Computed values

| Formula | System | Functional | Remark | Activation barrier (from the adsorbed state) [eV] | Transition-state energy (relative to the separated reactants) [eV] | Reverse barrier (from the adsorbed products) [eV] | Overall barrier (largest rise from any state to a later one, desorption included) [eV] |
|---|---|---|---|---|---|---|---|
| bare α-quartz SiO2(0001), closed by siloxane bridges | etch step (*O)SiF3 + HCl(g) → *OH + SiClF3(g) (HCl breaking the last Si-O back bond; once the site has reacted with 3 HF), 1.44 nm² cell | HSE06-D3(BJ)//r2SCAN+rVV10 with a ωB97M-V cluster correction | r2SCAN+rVV10 missed its lab check on barriers | 1.49 | 1.25 | 1.21 | 1.49 |